LAK with a full core hole on r2SCAN geometries predicts that an O atom (neighbours Ga at 1.86 Å (which has 5 O), Ga at 1.90 Å (5 O), Zn at 2.00 Å (5 O)) in amorphous GaZnO_x (Ga/Zn = 2/1) (melt-quench model no. 1, without defects, 1 eV smearing, energy calibration from the experimental ZnO peak position) (remark: such values missed their lab check; a learned potential made the glass) has an O K-edge absorption threshold (taken at a cross-section of 0.25 Mb) of 532.35 eV, a center of gravity of the O K-edge absorption from 528 to 548 eV of 538.69 eV, a 1st peak energy in O K-XANES (of 2 peaks) of 534.2 eV and an energy of the 2nd of 2 maxima in the oxygen K-edge X-ray absorption spectrum of 538.8 eV.
LAK with a full core hole on r2SCAN geometries gives an O atom (neighbours Ga at 1.89 Å (which has 4 O), Ga at 1.92 Å (4 O), Ga at 1.94 Å (4 O)) in amorphous InGaO_x (In/Ga = 1/5) (melt-quench model no. 4, without defects, 1 eV smearing, energy calibration from the experimental ZnO peak position) (remark: such values missed their lab check; a learned potential made the glass) an O K-edge absorption threshold (taken at a cross-section of 0.25 Mb) of 533.19 eV, a center of gravity of the O K-edge absorption from 528 to 548 eV of 538.72 eV, a 1st peak energy in O K-XANES (of 3 peaks) of 534.5 eV, an energy of the 2nd of 3 maxima in the oxygen K-edge X-ray absorption spectrum of 538.8 eV and an O K-edge XAS peak energy E_peak (3rd of 3) of 546.9 eV.
r2SCAN with a full core hole predicts that an O atom (neighbours In at 2.09 Å (which has 5 O), In at 2.09 Å (6 O), In at 2.11 Å (6 O)) in amorphous In-Zn oxide (In:Zn = 5:1) (defect-free, quenched sample 6, 1 eV broadening, energy scale calibrated to ZnO's measured peak) (remark: such values missed their lab check; a learned potential made the glass) has an O K-edge absorption threshold (taken at a cross-section of 0.25 Mb) of 531.48 eV, a center of gravity of the O K-edge absorption from 528 to 548 eV of 538.44 eV, a 1st peak energy in O K-XANES (of 3 peaks) of 533.2 eV, an energy of the 2nd of 3 maxima in the oxygen K-edge X-ray absorption spectrum of 537.2 eV and an O K-edge XAS peak energy E_peak (3rd of 3) of 546.6 eV.
r2SCAN with a full core hole predicts that an O atom (neighbours Ga at 1.88 Å (which has 4 O), Ga at 1.92 Å (4 O), Ga at 1.98 Å (4 O); 1.92 Å from the defect) at an O vacancy (charge +2; the missing O was bonded to 2 Ga and 2 Zn; nearest metals Ga at 1.8 Å, Ga at 2.4 Å, Zn at 2.5 Å, Zn at 2.8 Å and Zn at 2.8 Å) in amorphous GaZnO_x (Ga/Zn = 1/1) (smeared by 1 eV, energy axis anchored to the peak position measured for ZnO) (remark: such values missed their lab check; a learned potential made the glass; includes a lasting rearrangement of the glass) has an O K-edge absorption threshold (taken at a cross-section of 0.25 Mb) of 532.58 eV, a center of gravity of the O K-edge absorption from 528 to 548 eV of 538.47 eV, a 1st peak energy in O K-XANES (of 3 peaks) of 533.8 eV, an energy of the 2nd of 3 maxima in the oxygen K-edge X-ray absorption spectrum of 535.3 eV and an O K-edge XAS peak energy E_peak (3rd of 3) of 541.1 eV.
LAK with a full core hole on r2SCAN geometries gives an O atom (neighbours In at 2.23 Å (which has 5 O), In at 2.24 Å (6 O), In at 2.28 Å (6 O), In at 2.33 Å (5 O)) in non-crystalline In–Ga–Zn oxide with [In]:[Ga]:[Zn] = 3:2:1 (melt-quench model no. 1, without defects, 1 eV smearing, energy calibration from the experimental ZnO peak position) (remark: such values missed their lab check; a learned potential made the glass) an O K-edge absorption threshold (taken at a cross-section of 0.25 Mb) of 530.89 eV, a center of gravity of the O K-edge absorption from 528 to 548 eV of 537.75 eV, a 1st peak energy in O K-XANES (of 3 peaks) of 532.6 eV, an energy of the 2nd of 3 maxima in the oxygen K-edge X-ray absorption spectrum of 537.5 eV and an O K-edge XAS peak energy E_peak (3rd of 3) of 544.4 eV.
LAK with a full core hole on r2SCAN geometries predicts that an O atom (neighbours Ga at 1.80 Å (which has 4 O), Ga at 1.83 Å (4 O), Ga at 1.92 Å (5 O)) in Ga2O3 in the amorphous phase (melt-quench model no. 5, without defects, 1 eV smearing, energy calibration from the experimental ZnO peak position) (remark: such values missed their lab check; a learned potential made the glass) has an O K-edge absorption threshold (taken at a cross-section of 0.25 Mb) of 532.92 eV, a center of gravity of the O K-edge absorption from 528 to 548 eV of 539.15 eV, a 1st peak energy in O K-XANES (of 4 peaks) of 535.1 eV, an energy of the 2nd of 4 maxima in the oxygen K-edge X-ray absorption spectrum of 536.8 eV, an O K-edge XAS peak energy E_peak (3rd of 4) of 539.8 eV and an E_peak (O K-edge XAS, peak 4 of 4) of 543.5 eV.
r2SCAN with half a core hole gives an O atom (neighbours In at 2.05 Å (which has 4 O), In at 2.15 Å (5 O), In at 2.27 Å (5 O); 2.35 Å from the defect) at an O vacancy (charge +2; the missing O was bonded to 2 In and 2 Zn; nearest metals Zn at 2.2 Å, In at 2.5 Å, Zn at 2.6 Å, In at 2.6 Å and Zn at 3.3 Å) in amorphous InZnO_x (In/Zn = 1/2) (smeared by 1 eV, energy axis anchored to the peak position measured for ZnO) (remark: such values missed their lab check; a learned potential made the glass) an O K-edge absorption threshold (taken at a cross-section of 0.25 Mb) of 530.63 eV, a center of gravity of the O K-edge absorption from 528 to 548 eV of 537.70 eV, a 1st peak energy in O K-XANES (of 3 peaks) of 532.7 eV, an energy of the 2nd of 3 maxima in the oxygen K-edge X-ray absorption spectrum of 535.0 eV and an O K-edge XAS peak energy E_peak (3rd of 3) of 539.2 eV.
r2SCAN with half a core hole predicts that a random O atom in amorphous InZnO_x (In/Zn = 1/3) (pristine) (remark: such values missed their lab check; a learned potential made the glass) has a mean O K-edge onset energy of the 22 sites coordinated by 1 In and 3 Zn (at a cross section of 0.25 Mb, 1 eV broadening, aligned to the experimental ZnO peak) of 531.73 eV, an onset energy E_onset of the O K absorption edge at 0.25 Mb (average of the 9 sites with a first coordination shell of 4 Zn, 1 eV broadening, calibrated against the measured ZnO peak) of 532.04 eV, a centre of gravity of the oxygen K-edge absorption spectrum over 528–548 eV, with 1 eV broadening and calibration to the measured peak of ZnO, averaged across 56 sites of 538.65 eV, a centre of gravity of the oxygen K-edge X-ray absorption from 528 to 548 eV, with 1 eV broadening and the energy scale set by the measured ZnO peak, smallest of 56 site values of 538.03 eV, a highest of 56 site-resolved oxygen K-edge absorption centroids (taken from 528 to 548 eV, spectra broadened by 1 eV and calibrated to the experimental ZnO peak) of 539.35 eV and a site-to-site variation (1σ) in the O K-edge XAS centroid energy across 56 sites of 0.28 eV.
LAK with a full core hole on r2SCAN geometries gives an O atom (neighbours Ga at 1.82 Å (which has 4 O), Ga at 1.89 Å (4 O), Zn at 1.97 Å (4 O)) in amorphous InGaZnO4 of low density (5.53 g/cm³) (defect-free, quenched sample 7, 1 eV broadening, energy scale calibrated to ZnO's measured peak) (remark: such values missed their lab check; a learned potential made the glass) an O K-edge absorption threshold (taken at a cross-section of 0.25 Mb) of 532.65 eV, a center of gravity of the O K-edge absorption from 528 to 548 eV of 538.52 eV and a photon energy at the only peak of the oxygen K-edge X-ray absorption spectrum of 535.0 eV.
r2SCAN with half a core hole gives an O atom (neighbours Ga at 1.80 Å (which has 4 O), Zn at 1.88 Å (4 O), Zn at 1.93 Å (5 O)) in amorphous GaZnO_x (Ga/Zn = 1/2) (melt-quench model no. 2, without defects, 1 eV smearing, energy calibration from the experimental ZnO peak position) (remark: such values missed their lab check; a learned potential made the glass) an O K-edge absorption threshold (taken at a cross-section of 0.25 Mb) of 532.49 eV, a center of gravity of the O K-edge absorption from 528 to 548 eV of 539.25 eV and a photon energy at the only peak of the oxygen K-edge X-ray absorption spectrum of 537.0 eV.
r2SCAN with a full core hole gives an O atom (neighbours In at 2.09 Å (which has 6 O), In at 2.12 Å (6 O), In at 2.16 Å (6 O), In at 2.26 Å (6 O)) in In2O3 in the amorphous phase (melt-quench model no. 6, without defects, 1 eV smearing, energy calibration from the experimental ZnO peak position) (remark: such values missed their lab check; a learned potential made the glass) an O K-edge absorption threshold (taken at a cross-section of 0.25 Mb) of 531.91 eV, a center of gravity of the O K-edge absorption from 528 to 548 eV of 538.42 eV, a 1st peak energy in O K-XANES (of 2 peaks) of 533.3 eV and an energy of the 2nd of 2 maxima in the oxygen K-edge X-ray absorption spectrum of 540.2 eV.
r2SCAN with a full core hole gives an O atom (neighbours Ga at 1.85 Å (which has 4 O), Ga at 1.86 Å (4 O), Zn at 2.03 Å (4 O); 3.43 Å from the defect) at an O vacancy (charge 0; the missing O was bonded to 1 In, 1 Ga and 1 Zn; nearest metals In at 1.3 Å, Ga at 1.7 Å, Zn at 3.2 Å, In at 3.4 Å and Zn at 3.5 Å) in non-crystalline In–Ga–Zn oxide with [In]:[Ga]:[Zn] = 1:2:1 (smeared by 1 eV, energy axis anchored to the peak position measured for ZnO) (remark: such values missed their lab check; a learned potential made the glass; includes a lasting rearrangement of the glass) an O K-edge absorption threshold (taken at a cross-section of 0.25 Mb) of 532.45 eV, a center of gravity of the O K-edge absorption from 528 to 548 eV of 538.61 eV, a 1st peak energy in O K-XANES (of 2 peaks) of 534.1 eV and an energy of the 2nd of 2 maxima in the oxygen K-edge X-ray absorption spectrum of 538.5 eV.
r2SCAN with a full core hole gives an O atom (neighbours Ga at 1.96 Å (which has 5 O), Zn at 2.08 Å (5 O), In at 2.15 Å (6 O), In at 2.18 Å (5 O)) in amorphous In-Ga-Zn oxide (In:Ga:Zn = 1:1:2) (defect-free, quenched sample 7, 1 eV broadening, energy scale calibrated to ZnO's measured peak) (remark: such values missed their lab check; a learned potential made the glass) an O K-edge absorption threshold (taken at a cross-section of 0.25 Mb) of 531.73 eV, a center of gravity of the O K-edge absorption from 528 to 548 eV of 538.87 eV, a 1st peak energy in O K-XANES (of 2 peaks) of 533.8 eV and an energy of the 2nd of 2 maxima in the oxygen K-edge X-ray absorption spectrum of 538.8 eV.
r2SCAN with a full core hole gives an O atom (neighbours Ga at 1.90 Å (which has 4 O), In at 2.10 Å (5 O), In at 2.21 Å (5 O)) in amorphous InGaO_x (In/Ga = 2/1) (melt-quench model no. 3, without defects, 1 eV smearing, energy calibration from the experimental ZnO peak position) (remark: such values missed their lab check; a learned potential made the glass) an O K-edge absorption threshold (taken at a cross-section of 0.25 Mb) of 531.63 eV, a center of gravity of the O K-edge absorption from 528 to 548 eV of 538.38 eV, a 1st peak energy in O K-XANES (of 2 peaks) of 533.6 eV and an energy of the 2nd of 2 maxima in the oxygen K-edge X-ray absorption spectrum of 538.5 eV.
r2SCAN with half a core hole gives an O atom (neighbours Zn at 2.01 Å (which has 5 O), In at 2.11 Å (5 O), In at 2.12 Å (5 O), Ga at 2.15 Å (5 O); 2.77 Å from the defect) at an O vacancy (charge +2; the missing O was bonded to 2 In and 1 Ga; nearest metals In at 2.3 Å, In at 2.3 Å, Ga at 2.4 Å, Zn at 2.6 Å and Zn at 3.4 Å) in non-crystalline In–Ga–Zn oxide with [In]:[Ga]:[Zn] = 4:2:3 (smeared by 1 eV, energy axis anchored to the peak position measured for ZnO) (remark: such values missed their lab check; a learned potential made the glass) an O K-edge absorption threshold (taken at a cross-section of 0.25 Mb) of 531.51 eV, a center of gravity of the O K-edge absorption from 528 to 548 eV of 538.77 eV, a 1st peak energy in O K-XANES (of 3 peaks) of 533.3 eV, an energy of the 2nd of 3 maxima in the oxygen K-edge X-ray absorption spectrum of 536.2 eV and an O K-edge XAS peak energy E_peak (3rd of 3) of 543.2 eV.
LAK with a full core hole on r2SCAN geometries gives an O atom (neighbours Zn at 1.93 Å (which has 4 O), Zn at 1.98 Å (5 O), Zn at 1.99 Å (4 O), Zn at 2.10 Å (5 O)) in non-crystalline In–Ga–Zn oxide with [In]:[Ga]:[Zn] = 1:1:4 (melt-quench model no. 5, without defects, 1 eV smearing, energy calibration from the experimental ZnO peak position) (remark: such values missed their lab check; a learned potential made the glass) an O K-edge absorption threshold (taken at a cross-section of 0.25 Mb) of 531.87 eV, a center of gravity of the O K-edge absorption from 528 to 548 eV of 538.32 eV, a 1st peak energy in O K-XANES (of 2 peaks) of 534.6 eV and an energy of the 2nd of 2 maxima in the oxygen K-edge X-ray absorption spectrum of 537.9 eV.
r2SCAN with a full core hole gives an O atom (of a hydroxyl; neighbours In at 2.15 Å (which has 6 O), In at 2.17 Å (5 O), In at 2.40 Å (6 O); H at 0.994 Å; 0.99 Å from the defect) at interstitial H (charge +1; as a hydroxyl; nearest metals In at 2.6 Å, Ga at 2.6 Å, In at 2.7 Å, In at 3.1 Å and In at 3.2 Å) in amorphous In-Ga-Zn oxide (In:Ga:Zn = 2:1:3) (1 eV broadening, energy scale calibrated to ZnO's measured peak) (remark: such values missed their lab check; a learned potential made the glass; includes a lasting rearrangement of the glass) an O K-edge absorption threshold (taken at a cross-section of 0.25 Mb) of 533.29 eV, a center of gravity of the O K-edge absorption from 528 to 548 eV of 539.59 eV, a 1st peak energy in O K-XANES (of 2 peaks) of 534.5 eV and an energy of the 2nd of 2 maxima in the oxygen K-edge X-ray absorption spectrum of 539.3 eV.
r2SCAN with half a core hole predicts that an O atom (neighbours Ga at 1.82 Å (which has 4 O), Ga at 1.84 Å (4 O), Ga at 2.11 Å (5 O)) in non-crystalline In–Ga–Zn oxide with [In]:[Ga]:[Zn] = 1:4:1 (melt-quench model no. 2, without defects, 1 eV smearing, energy calibration from the experimental ZnO peak position) (remark: such values missed their lab check; a learned potential made the glass) has an O K-edge absorption threshold (taken at a cross-section of 0.25 Mb) of 532.54 eV, a center of gravity of the O K-edge absorption from 528 to 548 eV of 538.98 eV, a 1st peak energy in O K-XANES (of 2 peaks) of 534.5 eV and an energy of the 2nd of 2 maxima in the oxygen K-edge X-ray absorption spectrum of 538.0 eV.
r2SCAN with half a core hole gives an O atom (neighbours Ga at 1.87 Å (which has 5 O), In at 2.13 Å (6 O), In at 2.20 Å (6 O), In at 2.31 Å (6 O)) in amorphous InGaO_x (In/Ga = 1/1) (melt-quench model no. 7, without defects, 1 eV smearing, energy calibration from the experimental ZnO peak position) (remark: such values missed their lab check; a learned potential made the glass) an O K-edge absorption threshold (taken at a cross-section of 0.25 Mb) of 532.09 eV, a center of gravity of the O K-edge absorption from 528 to 548 eV of 539.01 eV, a 1st peak energy in O K-XANES (of 3 peaks) of 534.0 eV, an energy of the 2nd of 3 maxima in the oxygen K-edge X-ray absorption spectrum of 537.5 eV and an O K-edge XAS peak energy E_peak (3rd of 3) of 540.1 eV.
LAK with a full core hole on r2SCAN geometries predicts that an O atom (neighbours Ga at 2.11 Å (which has 5 O), In at 2.18 Å (6 O), In at 2.18 Å (6 O), In at 2.31 Å (5 O)) in amorphous InGaO_x (In/Ga = 1/2) (melt-quench model no. 2, without defects, 1 eV smearing, energy calibration from the experimental ZnO peak position) (remark: such values missed their lab check; a learned potential made the glass) has an O K-edge absorption threshold (taken at a cross-section of 0.25 Mb) of 531.33 eV, a center of gravity of the O K-edge absorption from 528 to 548 eV of 538.08 eV, a 1st peak energy in O K-XANES (of 3 peaks) of 533.6 eV, an energy of the 2nd of 3 maxima in the oxygen K-edge X-ray absorption spectrum of 538.4 eV and an O K-edge XAS peak energy E_peak (3rd of 3) of 545.8 eV.
r2SCAN with a full core hole gives a random O atom in non-crystalline In–Ga–Zn oxide with [In]:[Ga]:[Zn] = 5:1:6 (pristine) (remark: such values missed their lab check; a learned potential made the glass) a mean O K-edge absorption onset over 56 sites (cross-section threshold 0.25 Mb, 1 eV broadening, calibrated to the measured ZnO peak) of 531.72 eV, an onset energy E_onset of the O K absorption edge at 0.25 Mb (smallest of 56 site values, 1 eV broadening, calibrated against the measured ZnO peak) of 530.82 eV, a maximum O K-edge absorption onset over 56 sites (cross-section threshold 0.25 Mb, 1 eV broadening, calibrated to the measured ZnO peak) of 532.59 eV, a SD (1σ) of the O K-edge XANES onset energy over 56 sites of 0.39 eV, a mean O K-edge onset energy of the 3 sites coordinated by 2 In and 1 Zn (at a cross section of 0.25 Mb, 1 eV broadening, aligned to the experimental ZnO peak) of 531.08 eV and a mean O K-edge onset energy of the 11 sites coordinated by 2 In and 2 Zn (at a cross section of 0.25 Mb, 1 eV broadening, aligned to the experimental ZnO peak) of 531.54 eV.
r2SCAN with half a core hole predicts that an O atom (neighbours Ga at 1.93 Å (which has 4 O), In at 2.22 Å (6 O), Zn at 2.22 Å (4 O), In at 2.34 Å (6 O); 3.91 Å from the defect) at an O vacancy (charge +2; the missing O was bonded to 1 In and 2 Ga; nearest metals In at 1.9 Å, Ga at 2.5 Å, Ga at 2.6 Å, Ga at 3.0 Å and Ga at 3.3 Å) in non-crystalline In–Ga–Zn oxide with [In]:[Ga]:[Zn] = 2:3:1 (smeared by 1 eV, energy axis anchored to the peak position measured for ZnO) (remark: such values missed their lab check; a learned potential made the glass) has an O K-edge absorption threshold (taken at a cross-section of 0.25 Mb) of 531.95 eV, a center of gravity of the O K-edge absorption from 528 to 548 eV of 537.96 eV, a 1st peak energy in O K-XANES (of 2 peaks) of 533.4 eV and an energy of the 2nd of 2 maxima in the oxygen K-edge X-ray absorption spectrum of 535.3 eV.
r2SCAN with a full core hole gives an O atom (neighbours Ga at 1.82 Å (which has 4 O), In at 2.13 Å (5 O), Zn at 2.21 Å (5 O), In at 2.45 Å (6 O)) in amorphous In-Ga-Zn oxide (In:Ga:Zn = 2:1:1) (defect-free, quenched sample 5, 1 eV broadening, energy scale calibrated to ZnO's measured peak) (remark: such values missed their lab check; a learned potential made the glass) an O K-edge absorption threshold (taken at a cross-section of 0.25 Mb) of 531.75 eV, a center of gravity of the O K-edge absorption from 528 to 548 eV of 538.43 eV, a 1st peak energy in O K-XANES (of 4 peaks) of 533.7 eV, an energy of the 2nd of 4 maxima in the oxygen K-edge X-ray absorption spectrum of 535.7 eV, an O K-edge XAS peak energy E_peak (3rd of 4) of 537.8 eV and an E_peak (O K-edge XAS, peak 4 of 4) of 543.1 eV.
r2SCAN with a full core hole predicts that an O atom (neighbours Ga at 1.86 Å (which has 4 O), Ga at 1.91 Å (4 O), Ga at 1.93 Å (4 O)) in non-crystalline In–Ga–Zn oxide with [In]:[Ga]:[Zn] = 1:3:2 (melt-quench model no. 5, without defects, 1 eV smearing, energy calibration from the experimental ZnO peak position) (remark: such values missed their lab check; a learned potential made the glass) has an O K-edge absorption threshold (taken at a cross-section of 0.25 Mb) of 533.07 eV, a center of gravity of the O K-edge absorption from 528 to 548 eV of 538.74 eV, a 1st peak energy in O K-XANES (of 3 peaks) of 534.9 eV, an energy of the 2nd of 3 maxima in the oxygen K-edge X-ray absorption spectrum of 537.5 eV and an O K-edge XAS peak energy E_peak (3rd of 3) of 543.9 eV.